First-principles data

According to HSE06 on r2SCAN geometries, an O atom (bonded to 4 Zn; 2.90 Å from the defect) at interstitial H (charge -1; as H on metal; nearest metals Zn at 1.6 Å, Zn at 1.9 Å, Zn at 2.1 Å, Zn at 3.0 Å and Zn at 3.1 Å) in amorphous In-Zn oxide (In:Zn = 1:5) (remark: such values missed their lab check; a learned potential made the glass; usually not the lowest form at this charge) has a ¹⁷O NMR quadrupolar coupling parameter C_Q of -1.92 MHz.

According to PBEsol on rescaled r2SCAN geometries, a freestanding 0.79-nm-thick (10-10)-oriented thin film of niobium disilicide (P6_222, #180) (11 atomic layers, symmetric Si termination, as-cut d_12 = 0.66 Å to the subsurface Si layer) (remark: this method missed its lab check on elements' work functions) has a work function of 4.42 eV.

According to DFT-HSE06, Sc on Zr's site next to Ta on Zr's site in monoclinic ZrO2 (P21/c) (in its lowest form at each charge) (remark: the supercell may bias an open shell's anisotropy; its two charges lie on unlike sites or axes; not checked against measurements) has an ε(+1/0) − E_VBM at ΔV/V = -1.5% (hydrostatic) of 0.424 eV, an ε(+1/0) − E_VBM at ΔV/V = +1.5% (hydrostatic) of 0.416 eV, a thermodynamic transition level ε(+1/0) relative to the valence band maximum under -2% biaxial strain in the (001) plane of 0.442 eV, a thermodynamic transition level ε(+1/0) relative to the valence band maximum under +2% biaxial strain in the (001) plane of 0.426 eV, a (+1/0) charge transition level above the VBM at -1% strain under uniaxial stress along [100] of 0.428 eV and a (+1/0) charge transition level above the VBM at +1% strain under uniaxial stress along [100] of 0.400 eV.

At the r2SCAN+rVV10 level, the band of the symmetric N-C stretch of CH3 bonded to N (one mode per cell) at the reacting site after the step Ge-H* + SiMe3(NMe2) → Ge-NMe2* + SiHMe3 on H-saturated Ge(100)-2×1 (two H per dimer, one on each Ge) (cell area 1.3 nm²) (remark: not checked against measurements; the product may have lower forms) shows a surface-normal component of the infrared intensity per cell of 19 km/mol.

At the TASK on r2SCAN geometries level, N-site-doped AlN (P63mc, [Sb]/([Sb]+[N]) = 2.78%, N_Sb = 1.3×10²¹ cm⁻³) (periodically repeated neutral dopants, lattice constants fixed at the undoped r2SCAN values, no SOC) (remark: the same calculation in HSE06 missed its lab check; other states lie between the host-like edges) shows a calculated doping-induced change in the separation of the host-like conduction and valence band edges of 0.052 eV.

According to r2SCAN ΔSCF on r2SCAN+rVV10 geometries, a C atom (bonded to 2 H and 2 C) of intact adsorbed Si(nPr)(OMe)3 on bare TiN (100) substrate (adsorption density 0.56 nm⁻²) (remark: not checked against measurements; the hole is probably overscreened in this small cell) has a core-level C 1s binding-energy shift (relative to C bonded to 2 H and 2 C in gaseous Si(nPr)(OMe)3, after adding the adsorbate-free surface's work function) of -1.72 eV and a final-state (screening) part of the C 1s shift (relative to C bonded to 2 H and 2 C in gaseous Si(nPr)(OMe)3, after adding the adsorbate-free surface's work function) of -2.02 eV.

According to HSE06-D3//r2SCAN+rVV10, SiHCl3 on hydroxyl-covered rutile SnO2 (110) with μ1-OH and bridging OH densities of 4.7 and 4.7 nm⁻², respectively (non-dissociative adsorption, θ = 0.78 nm⁻²) (remark: not checked against measurements; depends on the slab's thickness) has an adsorption energy (negative if bound) of -0.58 eV.

According to DFT-r2SCAN, an O atom (bonded to 2 Ga and 1 Zn; 3.53 Å from the defect) at interstitial H (charge +1; as a hydroxyl; nearest metals Ga at 2.3 Å, Ga at 2.4 Å, Ga at 2.6 Å, Ga at 3.3 Å and Ga at 3.3 Å) in amorphous oxide of Ga and Zn in the atomic ratio 2:1 (remark: not checked against measurements; a learned potential made the glass; without the cell's charged background, about 0.2 eV higher per unit of positive charge; with the core hole its sign may differ) has an initial-state contribution to the O 1s binding energy shift from the average over O atoms in the defect-free film of -0.09 eV and an O 1s binding energy shift in the initial-state approximation, relative to the same atom without the defect of 0.10 eV.

At the ωB97M-V/C-PCM//B3LYP-D4 level, H3O⁺-promoted hydrolysis of the Si–O bond in the Ti silicate model cluster SiF3-OTi(OH)3 in water (with 3 extra explicit water molecules and 1 M etchant, via an associative route) (remark: this method missed its lab check; the metal has fewer neighbors than in many solids, so may react far more easily than its film; the metal may hold too few waters; forms with a further bridge, which can be much lower, were left out) shows a ΔG‡ at 25 °C (maximum rise in G from the reactants or any prior minimum) of 43.7 kJ/mol and a common logarithm of the transition-state theory (TST) rate per bond per second in 1 molar etchant at 25 °C of 5.1.

At the RPBE on r2SCAN geometries level, vacancy-mediated zirconium diffusion in Ru2Al3 (I4/mmm, #139) (from substitutional Zr on the Ru sublattice plus an Ru vacancy, the most stable pair having Zr on an Al site) (remark: not checked against measurements; the host rearranges differently round the pair and the lone vacancy) shows a binding energy of the solute–vacancy pair (positive values mean binding) of 0.18 eV.

According to r2SCAN on HSE06 geometries, arsenic-site tellurium adjacent to a vacancy on the gallium sublattice in gallium arsenide (charge -1, spin 1/2, about Cs symmetry, nucleus: As with 3 Ga at 2.42 to 2.45 Å, 3.68 Å from the atom with the most spin, mean of 2 alike) (remark: sensitive to the k-mesh) has a ⁷⁵As nuclear quadrupole coupling constant of -55.1 MHz and a local spin population from Voronoi analysis of 0.050 electrons.

At the r2SCAN on HSE06 geometries level, aluminum-site gallium adjacent to aluminum-site magnesium in sapphire (alumina) (charge 0, spin 1/2, about C1 symmetry, nucleus: Al with 6 O at 1.83 to 2.01 Å, 1.84 Å from the atom with the most spin) (remark: the isotropic part lacks core polarization) shows an isotropic ²⁷Al HFCC of -21.7 MHz and an axial part b of the aluminum-27 hyperfine interaction (A∥ = A_iso + 2b) of 0.71 MHz.

At the rev-vdW-DF2 level, the reaction Al(CH3CH(CH2)CH3)2F* → Al(CH3CH(CH2)CH3)2* + F* on Al-terminated D023-ZrAl3(110) shows a breaking Al-F bond distance at the TS of 3.31 Å, a magnitude of the TS imaginary frequency with the slab atoms held fixed of 72 cm^-1, a Q_ads^TS (Bader, net) of -1.44 e and a ZPE difference between transition state and initial state of -0.03 eV.

At the DFT (LDA) level, polar orthorhombic (Pca21) Hf0.5Zr0.5O2 with Sn on 6.25% of the cation sites ((001) film at +2% biaxial strain, one quasi-random Hf15Zr15Sn2O64 cell, uniform polarization reversal with the polar and spacer layers swapping roles) (remark: not checked against measurements) shows a ferroelectric switching barrier of 18.7 meV per formula unit, an energy of the switched state referenced to the as-built state, dopants staying on the same sites of 0.0 meV per formula unit and a P_s along c (ΔP/2) of 47.7 μC cm⁻².

At the DFT-HSE06 level, C on Si's site next to interstitial H in α-quartz SiO2 (P3221) (net spin 1 μB at charge 0 and 0 μB at charge -1, in a metastable form at charge -1) (remark: it has rearranged away from the named sites; one charge is never the lowest (negative U)) shows a configuration-coordinate difference ΔQ between the q = 0 and q = -1 equilibrium geometries of 2.71 amu^½ Å and a largest atomic displacement between the 0 and -1 charge states of 0.47 Å.

At the r2SCAN+rVV10 level, EtSH adsorbed on fluorinated MgO(111), with 13.1 bridging F per nm² (non-dissociative adsorption, θ = 1.09 nm⁻²) shows a surface distortion energy of 0.00 eV, a molecular deformation energy on adsorption of 0.00 eV, an E_int between the deformed adsorbate and surface of -0.26 eV and a nonlocal correlation contribution to the adsorption energy (dispersion) of -0.19 eV.

At the DFT-r2SCAN level, silicon-site hafnium adjacent to a vacancy on the nitrogen sublattice in beta-silicon nitride (N site type: 3 × Si at mean 1.74 Å, spin polarization 1 μB at q = -2 and 0 μB at q = -3) (remark: such values missed their lab check) shows an E_rel (q = -2, from the q = -3 geometry) of 1.06 eV, a S_HR in charge state -2, from the geometry of charge state -3 of 20, an effective phonon energy ħΩ in charge state -2, along the -2/-3 configuration coordinate of 47 meV, an E_rel (q = -3, from the q = -2 geometry) of 0.68 eV, a S_HR in charge state -3, from the geometry of charge state -2 of 15 and an effective phonon energy ħΩ in charge state -3, along the -2/-3 configuration coordinate of 35 meV.

At the DFT-HSE06 level, aluminum-site iridium in aluminum nitride (charge 0, spin 1, about C3v symmetry, nucleus: Al with 4 N at 1.88 to 1.91 Å, 3.21 Å from the atom with the most spin, mean of 3 alike) shows a ²⁷Al nuclear quadrupole coupling constant (NQCC) of 2.72 MHz, a η_Q of 0.43, a local spin population from Voronoi analysis of 0.004 electrons, a net s-electron spin within the atom's projector augmented-wave sphere of 0.001 electrons and a p-orbital spin population in the atom's PAW sphere of 0.002 electrons.

At the LDA on r2SCAN+rVV10 geometries level, (0001)-oriented wurtzite Al0.67Sc0.33N between short-circuited titanium-terminated TiN(111) electrodes (8 cation planes thick, ordered alloy with zigzag chains of the rarer cation, rock-salt TiN strained to fit the film, single domain, with Si in place of all the outermost cations at its top interface, at the bottom electrode) (remark: the same calculation in r2SCAN+rVV10 missed its lab check; the electrode is strained by up to 5.6%; an interface reacted; carriers spilled into the film in r2SCAN+rVV10, so barriers and fields reflect a pinned band edge, not the interface; includes any change in the interface's bonding) shows an n-type SBH difference between polarization states (away from minus toward the electrode) of -1.11 eV.

At the RPBE//rev-vdW-DF2 level, the reaction Rh(CH2CHCHCH2)(Cp)* → Rh(CH2CHCCH2)(Cp)* + H* on Rh(111) precovered with 5.7 NH per nm² (surface cell area 1.57 nm²) shows a saddle-point energy with respect to the gaseous reactant of 3.09 eV and a transition-state destabilisation relative to the clean surface, both energies referenced to the gas (positive = less stable) of 2.77 eV.

According to G0W0@ωB97X-D3(BJ)//ωB97X-D3(BJ), gaseous SnCl2Br2 (name: dibromodichlorotin) (remark: not checked against measurements) has a binding energy of occupied level 2, counted from the highest, with levels of like energy grouped of 11.7 eV, a binding energy of occupied level 3, counted from the highest, with levels of like energy grouped of 12.2 eV, a binding energy of occupied level 4, counted from the highest, with levels of like energy grouped of 12.5 eV, a binding energy of occupied level 5, counted from the highest, with levels of like energy grouped of 13.8 eV, a binding energy of occupied level 6, counted from the highest, with levels of like energy grouped of 13.9 eV and a binding energy of occupied level 7, counted from the highest, with levels of like energy grouped of 14.1 eV.

At the r2SCAN ΔSCF on r2SCAN+rVV10 geometries level, a C atom (in C2H6Al; bonded to 3 H and Al, and to W of the surface) of the adsorbed product of the step AlHMe2 → AlMe2* + H* on bare W(110) (coverage 0.88 per nm²) (remark: not checked against measurements; the product may have lower forms) shows a core-level C 1s binding-energy shift (relative to C bonded to 3 H and Al in gaseous AlHMe2, after adding the adsorbate-free surface's work function) of -1.37 eV, an initial-state part of the C 1s shift (relative to C bonded to 3 H and Al in gaseous AlHMe2, after adding the adsorbate-free surface's work function) of 1.60 eV and a final-state (screening) part of the C 1s shift (relative to C bonded to 3 H and Al in gaseous AlHMe2, after adding the adsorbate-free surface's work function) of -2.97 eV.

According to DFT-PBEsol, sigma-5 (210)[001] symmetric tilt grain boundary in fcc Cu with Fe impurity (1 solute atom per 0.86 nm²) (remark: the same calculation in r2SCAN missed its lab check) has an impurity segregation energy from substitutional solution in bulk copper, energetically most favourable site (negative if bound) of 0.03 eV.

According to DFT-PBEsol, wurtzite ZnO doped with 8.33% Cd on the cation sites ((0001) film, -3% epitaxial strain, one Zn44Cd4O48 SQS supercell) (remark: the same calculation in HSE06 missed its lab check) has a calculated band gap (counting any defect levels) of 0.51 eV.

According to DFT-r2SCAN, an O atom (bonded to 1 Ga and 2 Zn; 2.75 Å from the defect) at interstitial H (charge -1; as H on metal; nearest metals Ga at 1.7 Å, Zn at 1.7 Å, Ga at 2.6 Å, Zn at 2.9 Å and Zn at 3.3 Å) in amorphous Ga-Zn oxide (Ga:Zn = 1:2) (remark: such values missed their lab check; a learned potential made the glass; usually not the lowest form at this charge) has a ¹⁷O NMR quadrupolar coupling parameter C_Q of 5.98 MHz and an asymmetry parameter η of the electric field gradient tensor of 0.41.

According to DFT-r2SCAN, vacancy-mediated iridium diffusion in Ni2Al3 (P-3m1, #164) (Ni-site substitutional–vacancy pair, vacancy also on the Ni site) has a QTAIM (Bader) net atomic charge of Ir at the saddle point of -2.78 e, a m_Ir at the TS of 0 μB, a V_rel (saddle point) of 7.9 Å^3 and a shortest Ir-Al interatomic distance at the saddle point of 2.30 Å.

According to DFT-r2SCAN, argon interstitial migration in gallium phosphide (path: the lowest for long-range travel, charge 0) (remark: not checked against measurements) has a lowest principal component of the activation elastic dipole tensor, transition state minus the orientation average of the ground state (positive if the crystal expands) of -4.6 eV, a middle eigenvalue of ΔP = P_saddle − ⟨P_ground state⟩, with ⟨ ⟩ the average over orientations (positive for lattice expansion) of -3.0 eV and a highest principal value of the activation elastic dipole tensor (saddle point minus orientation-averaged ground state, positive for expansion) of 12.2 eV.

According to B2GP-PLYP-D3(BJ)//ωB97X-D3(BJ), the gas-phase dissociative ionization e⁻ + ZrH(vinyl)3 → ZrH(vinyl)2⁺ + C2H3 + 2 e⁻ (remark: not checked against measurements) has a thermochemical threshold E_th(0 K) of 9.68 eV.

At the PBEsol on rescaled r2SCAN geometries level, a free-standing 1.36 nm diameter [100] nanowire of TiSi2 (Cmcm) (36 atoms per repeat, as Ti12Si24, 300 K, current along the wire) (remark: not checked against measurements; functionals differ widely on its moments; its moments gain little, and may vanish with more k-points) shows a ballistic conductance G with a rigid -0.2 eV shift of the Fermi level of 7.91 G₀, a ballistic conductance G with a rigid -0.1 eV shift of the Fermi level of 9.16 G₀, a ballistic conductance G with a rigid +0.1 eV shift of the Fermi level of 6.68 G₀ and a ballistic conductance G with a rigid +0.2 eV shift of the Fermi level of 6.75 G₀.

According to PBEsol on rescaled r2SCAN geometries, Br trapped at a vacancy of Si in TiSi (Pnma) (Br next to 5 Ti and 2 Si) (remark: not checked against measurements; the lowest interstitial has a host atom off its site, which may take a high barrier to reach; in the undisturbed crystal it would dissolve less, bind to vacancies more strongly and perhaps move faster; the small cell strains the interstitial, raising its energy) has a binding energy E_b between the vacancy and the Br interstitial (zero-point vibrations omitted, positive if binding is favourable) of 6.28 eV and an E_b(Br–vacancy) for interstitial Br (positive = bound, incl. r²SCAN ZPE) of 6.28 eV.

At the r2SCAN ΔSCF level, Be on Si's site next to P on C's site in 4H-SiC (P63mc) (4H polytype, charge +1, on the Si site with 4 C at 1.89 to 1.90 Å and the C site with 4 Si at 1.89 Å, atom: Si with 3 C at 1.85 to 1.88 Å and 1 P at 2.19 Å, 2.2 Å from the defect) (remark: such values missed their lab check; the ground state's spin is unsure; the frozen core may make Si's shifts 10 to 20% too large; less sure, as charge may have moved towards the hole) shows a Si 2p binding energy shift with respect to the corresponding site in the pristine bulk of 0.26 eV, a Si 2p XPS chemical shift vs. the mean of all silicon sites in the defect-free crystal of 0.28 eV and a screening contribution to the Si 2p binding-energy shift with respect to the corresponding site in the pristine crystal of -0.16 eV.

At the DFT-PBEsol level, polar orthorhombic (Pca21) ZrO2 with Ba on 6.25% of the cation sites and compensating vacancies on 3.12% of the O sites ((111) film at 0% biaxial strain, one quasi-random Zr30Ba2O62 cell, uniform polarization reversal with oxygen crossing the cation planes, through Pbcm) (remark: the same calculation in r2SCAN+rVV10 missed its lab check; real films switch at far lower fields) shows an intrinsic coercive field from the maximum slope of the switching path, forward of 16.5 MV/cm and a backward-switching intrinsic E_c, from the steepest gradient of the energy–polarization path of 14.6 MV/cm.